Simulation summary

PbS$_2$O$_3$ [Pbca] by r2SCAN+rVV10 -> electrons per atom (filled shells, Pb 6s) 2.0, band centre from the valence band top (filled shells, Pb 6s) -5.62 eV, electrons per atom (filled shells, Pb 6p) 1.0, band centre from the valence band top (filled shells, Pb 6p) -3.54 eV, electrons per atom (filled shells, S 3p) 2.9, band centre from the valence band top (filled shells, S 3p) -2.63 eV